Task: estimate the DFT-PBEsol result for the (100) face of indium tantalate (InTaO$_4$) in Cmmm, orthorhombic (slab thickness = 16.9 Å).
Answer: computed VBM–CBM gap 0.53 eV

Q: What does DFT (r2SCAN) give for Fe$_4$WZn in F$\bar{4}$3m, cubic?
A: The average DOS within approximately ±0.4 eV of the Fermi level is 0.594 states/eV per atom, the DOS spin polarization near E$_F$ is 17.98 % and the largest local spin magnetic moment μ$_{spin}$ is 2.348 Bohr magnetons.

Task: estimate the DFT (r2SCAN) result for C$_5$MoSi$_2$Ta$_2$ in P3m1, trigonal.
Answer: lattice parameter a 3.215 angstrom and c-axis lattice parameter 13.79 angstrom

Task: estimate the vdW-DF3-opt1 result for Cd$_4$S$_3$Te(010) surface in Cm, monoclinic (slab thickness = 10.6 Å).
Answer: ionization potential 5.83 eV

Q: What does r2SCAN+D3(BJ)-ATM give for W substituting for Sc in SrScPt2In in I-4m2 (1 in 5)?
A: The average DOS within approximately ±0.4 eV of the Fermi level is 0.630 states/eV per atom.

Q: What does hybrid DFT (HSE06) give for the (010) surface of Sb3Te2Se2 in C2/m (10.7 Å film) (remark: doubtful: it includes the strain energy of another functional's geometry)?
A: The specific surface energy is 0.23 J m⁻².

Q: What does mBEEF give for CsSrCl3 in P4/mbm?
A: The formation energy per atom is -2.65 eV/atom.

Q: What does DFT-PBEsol give for Fe$_5$Si in P$\bar{3}$m1, trigonal (remark: doubtful: the average over energy may be far from the value at the Fermi level itself, and can even change the other way)?
A: The average DOS within approximately ±0.4 eV of the Fermi level is 0.883 states/eV per atom and the DOS spin polarization near E$_F$ is 5.10 %.

Q: What does DFT (r2SCAN) give for O$_8$Ti$_3$V in Immm, orthorhombic?
A: The formation energy per atom is -3.17 eV/atom.

Task: estimate the optB86b-vdW result for niobium diphosphide (NbP$_2$) in C2/m, monoclinic (remark: doubtful: it includes the strain energy of another functional's geometry).
Answer: formation energy per atom -0.76 eV/atom

Q: What does PET-OMAD-S (machine-learned potential) give for IrScYZn in F$\bar{4}$3m, cubic?
A: The Hill-averaged shear modulus G$_H$ is 34.91 GPa, the polycrystalline Young's modulus (Hill) is 94.80 GPa, the C11 is 151.2 GPa, the C12 is 91.14 GPa, the C44 is 38.61 GPa and the Hill-averaged Poisson ratio is 0.358.

Task: estimate the r2SCAN-L result for Al$_3$Au$_2$Sc$_3$Zn in Cm, monoclinic (remark: doubtful: it includes the strain energy of another functional's geometry).
Answer: formation energy referenced to the C2/m phases of Sc$_3$Au$_2$Zn$_4$ and Sc$_3$Au$_2$Al$_4$ -0.527 meV per atom

Task: estimate the SOGGA result for a (010) film of MoCr (about 11 Å thick ({110} on the underlying cubic axes), with V for the outermost Cr).
Answer: E$_{vac}$ − E$_F$ 4.72 eV

Task: estimate the DFT-PBEsol result for neutral antisite platinum on the iridium sublattice in IrPtSi$_2$Y in P4/nmm, tetragonal (40 atoms per supercell).
Answer: average DOS within approximately ±0.4 eV of the Fermi level 0.341 states/eV per atom

Q: What does DFT (r2SCAN) give for the (11$\bar{2}$0) face of calcium nitride (Ca$_3$N$_2$) in P$\bar{3}$m1, trigonal (slab thickness = 9.6 Å)?
A: The computed VBM–CBM gap is 0.97 eV.
Experimentally, bulk Ca3N2 (α, anti-bixbyite, Ia-3) has a band gap of 1.55 eV.

Task: estimate the DFT-PBEsol result for a neutral vacancy on the gold sublattice (next to 1 Co, 1 Cu and 6 Sn) in Au$_2$CoCu$_3$Sn$_6$ in P3m1, trigonal (36 atoms per supercell).
Answer: average DOS within approximately ±0.4 eV of the Fermi level 0.460 states/eV per atom

Q: What does r2SCAN+D3(BJ) give for a two-dimensional crystal of ClI$_2$Rh in C2/m, monoclinic (1 layer thick)?
A: The m$_h$* (harmonic average over directions) is 3.750 mₑ.

Task: estimate the hybrid DFT (HSE06) result for Cs$_3$RbSSe$_4$Te in Cm, monoclinic.
Answer: ρ 4.029 g cm⁻³, mean nearest-neighbour (NN) spacing 2.852 angstrom, lattice parameter a 11.76 angstrom, length of lattice vector b 8.025 angstrom, c-axis lattice parameter 8.393 angstrom and conventional-cell β 92.63 °

Task: estimate the optB88-vdW result for SbYZr in I4/mmm, tetragonal.
Answer: average DOS within approximately ±0.4 eV of the Fermi level 0.932 states/eV per atom

Task: estimate the HISS result for Pd$_8$PtSn$_2$(001) surface in Immm, orthorhombic (slab thickness = 5.9 Å) (remark: doubtful).
Answer: average DOS within approximately ±0.2 eV of the Fermi level 0.416 states/eV per atom

Q: What does hybrid DFT (HSE06) give for mercury-site aluminum (site 3 of 3) in Cd$_3$Hg$_3$S$_5$Te in P3m1, trigonal (site fraction 1/9)?
A: The computed energy separation between the highest filled and lowest empty states is 0.000 eV.

Q: What does rev-vdW-DF2 give for a neutral vacancy on the tellurium sublattice (site 3 of 3) in Hf$_2$S$_5$Te$_3$Zr$_2$ in P1, triclinic (24 atoms per supercell)?
A: The average DOS within approximately ±0.4 eV of the Fermi level is 0.302 states/eV per atom.

Task: estimate the HSE12s result for the (10-10) surface of Hf3Co2Au3 in P-62m (18.0 Å film).
Answer: E$_{vac}$ − E$_F$ 3.82 eV

Task: estimate the DFT-PBEsol result for S substituting for Br (site 1 of 2) in Na2PbMnBr6 in R3 (1 in 18).
Answer: total spin moment m$_s$ of the cell 14 Bohr magnetons and largest local spin magnetic moment μ$_{spin}$ 4.440 Bohr magnetons